Crystal, System, Method, Remark, Result
"hydroxylated rutile SnO2(110), with 4.7 terminal OH and 4.7 bridging OH per nm²", "reaction O-H* + SnI4 → O-SnI3* + HI (first ligand exchange), 1.29 nm² cell", HSE06-D3(BJ)//r2SCAN+rVV10, not checked against measurements; other bonds change too; sensitive to the slab's thickness, "reaction energy from separated reactants to separated products 0.16 eV; reaction energy to the adsorbed product state, referenced to the separated reactants, before desorption 0.22 eV"
"HCl adsorbed on a free monolayer of MoS2, with one top S in 16 missing", "coverage 0.72 per nm², intact", HSE06-D3//r2SCAN+rVV10, not checked against measurements, "energy of adsorption, negative when adsorption is favorable -0.33 eV"